{"formula": "Zr(0001) in contact with YF₃(001)", "xc": "r²SCAN+rVV10", "film–substrate separation [Å]": 1.83}
{"formula": "Ta(110) in contact with KCl(001)", "xc": "r²SCAN+rVV10", "film–substrate separation [Å]": 2.94}
{"formula": "Li(110) in contact with ZrC(110)", "xc": "r²SCAN+rVV10", "film–substrate separation [Å]": 1.97}
{"formula": "CuAu(101) in contact with LiCl(110)", "xc": "r²SCAN+rVV10", "film–substrate separation [Å]": 2.65}
{"formula": "Au(111) in contact with rutile-type GeO₂(110)", "xc": "r²SCAN+rVV10", "film–substrate separation [Å]": 2.07}
{"formula": "Ca(111) in contact with OsB₂(110)", "xc": "r²SCAN+rVV10", "film–substrate separation [Å]": 2.00}
{"formula": "Mo(110) on BaO-ended BaTiO3(001) (cubic perovskite structure)", "xc": "r²SCAN+rVV10", "remark": "the interface didn't stay intact", "film–substrate separation [Å]": 2.41}
{"formula": "Pd(111) in contact with rutile-type TiO₂(110)", "xc": "r²SCAN+rVV10", "film–substrate separation [Å]": 1.82}
{"formula": "RuAl(110) in contact with Y₂SiO₅(001)", "xc": "r²SCAN+rVV10", "film–substrate separation [Å]": 1.78}
{"formula": "Ni(001) in contact with AlF₃(10−10)", "xc": "r²SCAN+rVV10", "film–substrate separation [Å]": 2.30}
{"formula": "Pd(111) on TaN(001) (rock salt structure)", "xc": "r²SCAN+rVV10", "film–substrate separation [Å]": 2.14}
{"formula": "Pd(111) in contact with BaO-terminated BaSnO₃(001)", "xc": "r²SCAN+rVV10", "film–substrate separation [Å]": 2.49}
{"formula": "Rh(111) in contact with tetragonal zirconia-type ZrO₂(001)", "xc": "r²SCAN+rVV10", "film–substrate separation [Å]": 1.94}
{"formula": "Ga(010) in contact with Mo₂C(110)", "xc": "r²SCAN+rVV10", "film–substrate separation [Å]": 1.14}
{"formula": "Au(001) in contact with tetragonal zirconia-type HfO₂(001)", "xc": "r²SCAN+rVV10", "film–substrate separation [Å]": 2.19}
{"formula": "Cu(001) in contact with corundum-type Al₂O₃(0001)", "xc": "r²SCAN+rVV10", "film–substrate separation [Å]": 1.99}
{"formula": "Al(001) in contact with Ta₂C(01−11)", "xc": "r²SCAN+rVV10", "film–substrate separation [Å]": 1.97}
{"formula": "Ta(110) on AlN(11−20) (wurtzite structure)", "xc": "r²SCAN+rVV10", "film–substrate separation [Å]": 2.01}
{"formula": "Pt3Sn(111) on CaMoO4(112) (scheelite structure)", "xc": "r²SCAN+rVV10", "film–substrate separation [Å]": 1.60}
{"formula": "In(101) on Ti2N(101) (anti-rutile structure)", "xc": "r²SCAN+rVV10", "film–substrate separation [Å]": 1.92}
{"formula": "CoAl(110) in contact with Sr-terminated SrHfO₃(101)", "xc": "r²SCAN+rVV10", "film–substrate separation [Å]": 2.38}
{"formula": "Ir(111) in contact with brookite-type TiO₂(001)", "xc": "r²SCAN+rVV10", "film–substrate separation [Å]": 2.07}
{"formula": "Re(0001) in contact with TeO₂(101)", "xc": "r²SCAN+rVV10", "film–substrate separation [Å]": 1.83}
{"formula": "TiN(001) on YF3(111) (β-YF3 structure)", "xc": "r²SCAN+rVV10", "film–substrate separation [Å]": 1.97}
{"formula": "In(101) in contact with Li₂SiO₃(100)", "xc": "r²SCAN+rVV10", "film–substrate separation [Å]": 2.63}
{"formula": "Na(110) in contact with baddeleyite-type HfO₂(001)", "xc": "r²SCAN+rVV10", "film–substrate separation [Å]": 1.41}
{"formula": "Ce(001) in contact with YF₃(010)", "xc": "r²SCAN+rVV10", "film–substrate separation [Å]": 2.09}
{"formula": "Ru(0001) in contact with LiGaO₂(010)", "xc": "r²SCAN+rVV10", "film–substrate separation [Å]": 1.80}
{"formula": "Ir(001) in contact with Si₂N₂O(010)", "xc": "r²SCAN+rVV10", "film–substrate separation [Å]": 1.60}
{"formula": "Sb(0001) in contact with Y₂SiO₅(001)", "xc": "r²SCAN+rVV10", "film–substrate separation [Å]": 2.37}
{"formula": "TiN(001) on ZrSiO4(100) (zircon structure)", "xc": "r²SCAN+rVV10", "film–substrate separation [Å]": 2.06}
{"formula": "Os(0001) on CaF2(110) (fluorite structure)", "xc": "r²SCAN+rVV10", "film–substrate separation [Å]": 2.22}